DFT results

Compound, Symmetry, Theory, Computed VBM–CBM gap [eV]
TaLa2ON3, I4mm, HSE06, 1.46
CdBaSb2, Imm2, HSE06+D3, 0.43
octalithium plumbate, R-3, HSE06, 4.25
K2LaBrF4, P4/mmm, PBEsol, 4.43
SnZrTe, P4/nmm, HSE06, 0.00
K2MnCl6, Fm-3m, r2SCAN+rVV10, 1.34
HgLi2I4, Pmm2, HSE06, 1.13
Zr3O, P-31m, r2SCAN, 0.00
TiIrSi, Pnma, r2SCAN, 0.00
LaGaGeI, P-3m1, HSE06, 0.68
MoTeO5, P21, r2SCAN+rVV10, 2.57
ScRbTe4, P4/nbm, HSE06, 0.39
FeMn2B4, Immm, r2SCAN, 0.00
BaCaBi, I4/mmm, r2SCAN+rVV10, 0.00
ScLiTe2, P-3m1, G0W0 with spin-orbit coupling, 1.34
Bi3AuCs4, P21, HSE06, 0.87